First-principles data

* La4CoBiSb (space group Amm2), +1.5% uniaxial strain along [100]: PBEsol density of states within about 0.2 eV of the Fermi energy 0.749 states/eV per atom, strain energy 2.029 meV atom⁻¹, uniaxial stress (tension positive) 1.410 GPa
* Zr3SnSi (space group Cmmm): PBEsol density of states within about 0.2 eV of the Fermi energy 0.791 states/eV per atom